First-principles data

- gas-phase reaction Nb(NtBu)Et3 → Nb(NtBu)Et2 + Et: PBE0-D3(BJ) length of the Nb-C bond to the dissociating ligand before dissociation 2.167 Å, total Wiberg-Mayer bond order to the leaving ligand 0.85, compliance-based force constant of the bond that breaks 192 N/m, q_Bader(leaving ligand) in the reactant -0.47 e, non-ZPE-corrected dissociation energy to fragments in their unrelaxed geometries 330 kJ mol⁻¹
- splitting of adsorbed CNH₂ into adsorbed CNH and one hydrogen adatom on the silicon-terminated (210) face of TiSi (axis lengths b < c < a): optB88-vdW//rev-vdW-DF2 (remark: not checked against measurements) reaction energy relative to isolated adsorbed species, without coadsorbate interactions 0.27 eV
- BF adsorbed on the Mo(321) surface: optB88-vdW//rev-vdW-DF2 (remark: the same calculation in rev-vdW-DF2 missed its lab check) formation energy E_f with respect to gaseous BH₃, HF and H₂ -2.70 eV
- hydroxylated monoclinic HfO2(-111), with 2.3 terminal OH and 2.3 bridging OH per nm², reaction O-H* + AlCl3 → O-AlCl2* + HCl (first ligand exchange), calculated in a cell of 1.31 square nanometers: RPBE//r²SCAN+rVV10 (remark: r2SCAN+rVV10 missed its lab check on barriers; other bonds change too; the saddle covers only part of the step; the saddle may be that of another motion) activation barrier (from the start of the path) 0.02 eV, transition-state energy relative to the separated reactants -0.55 eV, overall kinetic barrier (largest E_later − E_earlier over all pairs of states, counting desorption) 0.84 eV
- plasma-free ALD of iridium on (111)-oriented iridium using cyclopentadienyliridium dicarbonyl and then H₂, doses: 10 Pa for 2 s then 100 Pa for 10 s, with 5 s purges: a mean-field microkinetic model on rev-vdW-DF2 (worse than guessing on published processes) (remark: this model missed its lab check; the precursor already loosens a ligand as it lands; the model has no sink for the precursor's carbon, so any that stays limits growth; self-limited growth, with solid C favoured) net Ir GPC at 400 °C 2.9 atoms/nm²
- amorphous Si3N4 with 4.3 NH2 and 4.3 NH per nm², reaction [C5H7O2]* + WF6 → F* + [C5H7O2]WF5 at a full inhibitor layer of acetylacetone (enol) (bound by Hacac + NH2* → C5H7O2* + NH3; 3.4 per nm²), 1.16 nm² cell, gas at 10 Pa: transition-state theory on optB88-vdW//r²SCAN+rVV10 (remark: not checked against measurements; a higher saddle may lie on the way; an unconfirmed saddle; its edge-sharing tetrahedra may be unusually reactive; one patch of a glass that a learned potential made; the slab has a lower form; with estimated vibrations) log10 of the forward rate constant from the adsorbed state (s⁻¹) at 400 °C -10.1
- Pt(MeCp)Me3 adsorbed on a free sheet of graphene, coverage 0.77 per nm², intact: r²SCAN+rVV10 adsorbate net charge from Bader analysis 0.00 e, ΔWF on adsorption -0.04 eV
- 2H-WSe2 (space group P63/mmc), Mn on W's site: r²SCAN+rVV10 (remark: this charge state isn't settled) net atomic charge of Mn from Bader analysis, defect charge state +1 0.78 e
- the reaction AlClI2* → AlI2* + Cl* on Al-terminated Al3Ta(110): harmonic transition-state theory on RPBE//rev-vdW-DF2 (remark: no saddle was found on the path) log₁₀ of the forward rate constant k_f (s⁻¹) at 200 °C 10.3, log₁₀ of the forward rate constant k_f (s⁻¹) at 300 °C 11.0, log₁₀ of the forward rate constant k_f (s⁻¹) at 400 °C 11.4, lg(k_rev/s⁻¹) at 300 °C, site-normalised, unit coverages 13.1, log10 of the reaction probability per incident gas molecule at 300 °C 0.0
- lanthanum-doped Hf₀.₇₅Zr₀.₂₅O₂, monoclinic P21/c polymorph, 12.5% cation-site substitution, 3.12% of O sites vacant as compensation, zero stress, one Hf₂₁Zr₇La₄O₆₂ special quasirandom structure (SQS): HSE06 (remark: not checked against measurements) ⟨ε_∞⟩ 4.26
- periclase (magnesium oxide), Feᵢ: HSE06 (remark: a lower state may be missing; this method missed its lab check) highest stable charge q 3 e, q_min (lowest stable charge state) 0.00 e
- dissociative electron ionisation of an isolated ClF₃ molecule giving neutral ClF₂, F⁺ and 2 outgoing electrons: B2GP-PLYP-D3(BJ)//ωB97X-D3(BJ) (remark: not checked against measurements) thermodynamic threshold (T = 0 K) 19.22 eV
- amorphous In-Zn mixed oxide with a molar In-to-Zn ratio of 1:3, In atom (with a share of the trapped electrons; neighbours O at 2.11, 2.12, 2.16, 2.36 and 2.44 Å; nearest metal In at 2.79 Å; 4.25 Å from the defect) at interstitial H (charge -1; as a hydroxyl; nearest metals Zn at 2.4 Å, Zn at 2.5 Å, Zn at 2.6 Å, Zn at 2.6 Å and Zn at 2.7 Å): r2SCAN (remark: not checked against measurements; a learned potential made the glass; it may ionize in a larger cell; metals trap two of the electrons, and in HSE06 such forms are almost never as stable as charge +1; without the cell's charged background, about 0.2 eV higher per unit of positive charge; with the core hole its sign may differ) In 1s binding energy shift without final-state effects, relative to the In average in the defect-free film 0.10 eV, defect-induced initial-state shift in the In 1s binding energy of the same atom 0.24 eV
- gas-phase dissociation Ru(MeCp)H⁺ → RuH⁺ + MeCp: ωB97M-V//ωB97X-D3(BJ) (remark: not checked against measurements; a ground state's spin is unsure) dissociation energy at 0 K 5.01 eV
- O-deficient orthorhombic Pca2_1 Hf₀.₅Zr₀.₅O₂ with uncompensated vacancies on 4.69% of the O sites, zero stress, one Hf₁₆Zr₁₆O₆₁ special quasirandom structure (SQS): PBEsol (remark: not checked against measurements) one third of the trace of the static dielectric tensor at fixed strain 24.2, ⟨ε_∞⟩ 6.09, low-frequency dielectric constant along [100], the long axis, at constant strain 21.7, low-frequency dielectric constant along [010], clamped cell 26.3, κ along the polar axis c (static, fixed strain) 24.5
- neutral V atom interacting with a neutral Cs atom in vacuum, spin-polarized (unrestricted), lowest state found: scalar-relativistic LDA (remark: unlike r2SCAN's) number of unpaired electrons (n_α − n_β) at r = 2 Å 4, number of unpaired electrons (n_α − n_β) at r = 2.8 Å 4